Calculations on gallium at the cobalt position (Ga_Co) in cubic Laves phase TiCo₂ (x_Ga = 25%) with AM05 (remark: doubtful: the average over energy may be far from the value at the Fermi level itself, and can even change the other way) yield a near-Fermi-level density of states (DOS, window half-width ≈ 0.4 eV) of 1.276 states/eV per atom.